Simulation summary

Task: estimate the r²SCAN result for a (11-20)-oriented film of BaCdOS (thickness t ≈ 8 Å (ordered-cell indices), Sr substitution at the outermost Ba sites).
Answer: IP 5.1 eV